DFT results

Crystal  Case  Functional  Remark  Result
alpha-cristobalite SiO2 (101) surface carrying 4.9 × 10¹⁴ single silanols/cm²  band of the O-H stretch of weakly hydrogen-bonded OH bonded to Si (one mode per cell) at the reacting site after the step O-H* + Ru(EtCp)(dmpd) → O-Ru(dmpd)* + EtCpH (dmpd = 2,4-dimethylpentadienyl), 1.6 nm² cell  r2SCAN+rVV10  such values missed their lab check in r2SCAN+rVV10; the product may have lower forms  harmonic vibrational wavenumber ν̃ 3414 cm^-1; harmonic frequency ω of the deuterated analog (D for H) 2490 cm^-1
amorphous InGaZnO4 with a surface OH density of 6.9 nm⁻²  band of the Ga-O stretch of O bonded to Ga and Si (mixed with the Si-O stretch of O bonded to Ga and Si; one mode per cell) at the reacting site before the step O-SiH3* + H2O → O-SiH2(OH)* + H2 (earlier: SiH3(NiPr2) binds at O-H and loses NiPr2 as HNiPr2), 1.2 nm² cell  GGA-PBEsol  such values missed their lab check in r2SCAN+rVV10; one small patch, and a learned potential made the glass  harmonic vibrational wavenumber ν̃ 505 cm^-1
Ru(0001) (clean)  band of the rock of CH3 bonded to C (mixed with the wag of CH2 bonded to C and Zn; the 2nd highest in wavenumber of 4 such; one mode per cell) at the reacting site after the step ZnEt2 → ZnEt* + Et*, 1.0 nm² cell  rev-vdW-DF2  such values missed their lab check in r2SCAN+rVV10; the product may have lower forms  harmonic vibrational wavenumber ν̃ 1110 cm^-1
amorphous HfO2 with a surface OH density of 6.7 nm⁻²  band of the Hf-O stretch of OH bonded to two Hf (mixed with the Hf-Cl stretch of Cl bonded to Hf; the lower in wavenumber of 2 such; one mode per cell) at the reacting site after the step O-HfCl3* + H2O → O-HfCl2(OH)* + HCl (earlier: HfCl4 binds at O-H and loses Cl as HCl), 1.2 nm² cell  r2SCAN+rVV10  such values missed their lab check in r2SCAN+rVV10; one small patch, and a learned potential made the glass; the product may have lower forms; less sure, as it couples to atoms that were held  harmonic vibrational wavenumber ν̃ 349 cm^-1; harmonic frequency ω of the deuterated analog (D for H) 346 cm^-1